GGA-PBEsol run on W-for-Ti substitutional defect at the coincidence heterointerface between C54 TiSi2(001) and bcc Ta(110), one solute atom per 1.18 nm², matched at 6:15 surface cells, rotated by 10.7°, Ta strained by 1.6% and 0.2%, with a the shortest axis and c the longest (remark: the same calculation in r2SCAN missed its lab check; an idealized interface, with no sites tried inside the Ta; the conductor would break within itself first) finished: Rice-Wang embrittlement energy per solute atom, signed negative for embrittlers and positive for cohesion enhancers, solute ending up on the TiSi2 fracture surface = 0.21 eV
RPBE run on manganese substituted for scandium at the coincidence-site-lattice (CSL) interface of Al3Sc(111) and Ti(0001), one solute atom per 0.87 nm², matched at 1:4 surface cells, rotated by 0°, Ti strained by -1.6% and -1.6% (remark: the same calculation in r2SCAN missed its lab check; an idealized interface, with no sites tried inside the Ti; the conductor would break within itself first) finished: Rice-Wang embrittlement energy per solute atom, signed negative for embrittlers and positive for cohesion enhancers, solute ending up on the Ti fracture surface = 2.12 eV
RPBE run on interstitial B at the Σ9 (221)[1-10] STGB in RuAl (CsCl type), one solute atom per 0.80 nm² (remark: not checked against measurements; the fracture surfaces are metastable) finished: change in Griffith work of interfacial separation per solute atom (Rice-Wang, negative if embrittling), solute at the energetically preferred site on either fracture surface = -0.29 eV
RPBE run on W substituting for Al at the Σ11 (113)[1-10] symmetric tilt grain boundary in L12 Al3Sc, one solute atom per 1.11 nm² (remark: not checked against measurements) finished: Rice-Wang ΔW_sep per solute, no solute migration to a better surface site after cleavage (< 0 embrittling) = 0.75 eV
GGA-PBEsol run on Ti substituting for Mo at the coincidence interface of tetragonal MoSi2(110) with β-Si3N4(0001), one solute atom per 0.53 nm², matched at 3:1 surface cells, rotated by 29.9°, Si3N4 strained by 3.1% and 2.8% (remark: the same calculation in r2SCAN missed its lab check; an idealized interface, with no sites tried inside the Si3N4; the fracture surfaces are metastable) finished: Rice-Wang embrittlement energy per solute atom, signed negative for embrittlers and positive for cohesion enhancers, solute ending up on the MoSi2 fracture surface = -0.49 eV
GGA-PBEsol run on niobium at the coincidence-lattice interface of iridium (111) with the titanium-terminated (111) face of TiN, one solute atom per 1.02 nm², matched at 16:13 surface cells, rotated by 13.9°, TiN strained by 0.8% and 0.8% (remark: the same calculation in r2SCAN missed its lab check; an idealized interface, with no sites tried inside the TiN; the conductor would break within itself first) finished: Rice-Wang embrittlement energy per solute atom, signed negative for embrittlers and positive for cohesion enhancers, solute ending up on the Ir fracture surface = -0.39 eV
GGA-PBEsol run on interstitial N at the (112)[1-10] symmetric tilt grain boundary in θ-CuAl2, one solute atom per 0.83 nm² (remark: not checked against measurements; it's nearly two separate defects in one place; on the faces it's nearly two separate defects; the fracture surfaces are metastable; may depend strongly on the coverage) finished: Rice-Wang ΔW_sep per solute, no solute migration to a better surface site after cleavage (< 0 embrittling) = 0.41 eV
r²SCAN run on substitutional Ge on the Al site at the Σ3 (111)[1-10] symmetric tilt grain boundary of CsCl-type NiAl, one solute atom per 0.57 nm² (remark: not checked against measurements; the fracture surfaces are metastable) finished: Rice-Wang ΔW_sep per solute, no solute migration to a better surface site after cleavage (< 0 embrittling) = -0.84 eV, ΔW_sep (solute at its as-cleaved surface site) = -0.24 J/m2, free-surface segregation energy ΔE_seg^FS in NiAl, relative to the solute on a substitutional bulk site, with the solute where cleavage leaves it (negative = segregation favored) = -1.16 eV
GGA-PBEsol run on Sc at the bcc Mo Σ13 (431)[-111] symmetric tilt boundary, one solute atom per 1.01 nm² (remark: only its sign in r2SCAN was checked against measurements) finished: Rice-Wang ΔW_sep per solute, no solute migration to a better surface site after cleavage (< 0 embrittling) = -0.43 eV
GGA-PBEsol run on Au at the Σ5 (001) twist grain boundary in fcc Cu, one solute atom per 0.64 nm² (remark: only its sign in r2SCAN was checked against measurements) finished: change in Griffith work of interfacial separation per solute atom (Rice-Wang, negative if embrittling), solute at the energetically preferred site on either fracture surface = -0.05 eV
r²SCAN run on Ti substituting for Sc at the coincidence interface of Al3Sc(111) with Ti-terminated TiN(111), one solute atom per 0.87 nm², matched at 1:4 surface cells, rotated by 0°, TiN strained by -3.4% and -3.4% (remark: this method missed its lab check; an idealized interface, with no sites tried inside the TiN; the conductor would break within itself first) finished: Rice-Wang embrittlement energy per solute atom, signed negative for embrittlers and positive for cohesion enhancers, solute ending up on the TiN fracture surface = 3.10 eV, change in Griffith work of interfacial separation due to the solute, per unit area, solute on the TiN free surface after cleavage = 0.57 J/m2
RPBE run on zirconium at the coincidence-lattice interface of rhodium (111) with the nitrogen-terminated (111) face of TiN, one solute atom per 1.00 nm², matched at 16:13 surface cells, rotated by 13.9°, TiN strained by -0.4% and -0.4% (remark: the same calculation in r2SCAN missed its lab check; an idealized interface, with no sites tried inside the TiN) finished: Rice-Wang embrittlement energy per solute atom, signed negative for embrittlers and positive for cohesion enhancers, solute ending up on the TiN fracture surface = 0.10 eV
RPBE run on Zr segregated at the Σ3 (111)[1-10] symmetric tilt grain boundary in fcc Al, one solute atom per 0.83 nm² (remark: only its sign in r2SCAN was checked against measurements; may depend on the cell's size) finished: change in Griffith work of interfacial separation per solute atom (Rice-Wang, negative if embrittling), solute at the energetically preferred site on either fracture surface = 0.22 eV
GGA-PBEsol run on interfacial fluorine interstitial in coincidence-matched NiSi2(111)/3C-SiC(111) with Si termination on both slabs, one solute atom per 1.13 nm², matched at 9:13 surface cells, rotated by 13.9°, SiC strained by 2.9% and 2.9% (remark: the same calculation in r2SCAN missed its lab check; an idealized interface, with no sites tried inside the SiC; the conductor would break within itself first) finished: Rice-Wang embrittlement energy per solute atom, signed negative for embrittlers and positive for cohesion enhancers, solute ending up on the NiSi2 fracture surface = -1.88 eV
r²SCAN run on Si-site Zn at the (011) twin boundary in NiSi (MnP structure type), one solute atom per 0.66 nm² (remark: not checked against measurements) finished: change in Griffith work of interfacial separation per solute atom (Rice-Wang, negative if embrittling), solute at the energetically preferred site on either fracture surface = -0.43 eV, W_sep(segregated) − W_sep(clean), solute at the lowest-energy site on either fracture surface = -0.10 J/m2, solute segregation energy to the free surface of NiSi, substitutional bulk reference, most favourable site on either fracture surface (negative favours segregation) = -0.34 eV
r²SCAN run on In at the Σ5 (210)[001] symmetric tilt grain boundary in fcc Ir, one solute atom per 0.83 nm² (remark: only its sign was checked against measurements; the fracture surfaces are metastable) finished: change in Griffith work of interfacial separation per solute atom (Rice-Wang, negative if embrittling), solute at the energetically preferred site on either fracture surface = -1.67 eV, W_sep(segregated) − W_sep(clean), solute at the lowest-energy site on either fracture surface = -0.32 J/m2